Simulation summary

| compound | space group | method | Voigt–Reuss–Hill shear modulus [GPa] | Hill Young's modulus EH [GPa] | elastic stiffness constant C11 [GPa] | elastic stiffness constant C12 [GPa] | elastic stiffness constant C13 [GPa] | elastic stiffness constant C33 [GPa] |
|---|---|---|---|---|---|---|---|---|
| ordered InAs₀.₄Sb₀.₆ | R3m, rhombohedral | MACE-MPA-0 (machine-learned potential) | 17.77 | 46.97 | 74.81 | 33.02 | 26.36 | 74.49 |